Computed values

the reaction HCHO* → CH2* + O* on Ru(0001) precovered with 5.9 CH3 per nm², 1.02 nm² cell by harmonic transition-state theory on rev-vdW-DF2 (remark: this method missed its lab check on clean surfaces' barriers; any barrier to entering the layer is left out) -> log10 of the unblocked reaction probability per gas-surface encounter at 300 °C (no blocking by the layer) -1.6
dissociation of adsorbed SiH₄ into adsorbed SiH₃ and H on F-precovered Mo(321) (10.8 F atoms per nm²), slab area 1.11 × 10⁻¹⁴ cm² per cell by harmonic transition-state theory on rev-vdW-DF2 (remark: this method missed its lab check on clean surfaces' barriers; the saddle has no imaginary mode on a rigid slab; the layer rearranges into a higher form than its reference, and a lower one may exist) -> log10 of the unblocked reaction probability per gas-surface encounter at 300 °C (no blocking by the layer) 0.0
(CH₃)₂NNH₂* → CH₃N(CH₂)NH₂* + H* on EtCp-precovered Ir(111) (1.9 EtCp/nm²), slab area 1.61 × 10⁻¹⁴ cm² per cell by harmonic transition-state theory on rev-vdW-DF2 (remark: this method missed its lab check on clean surfaces' barriers; any barrier to entering the layer is left out; may be too fast, as any rise to the separated fragments isn't counted) -> log10 of the unblocked reaction probability per gas-surface encounter at 300 °C (no blocking by the layer) -0.2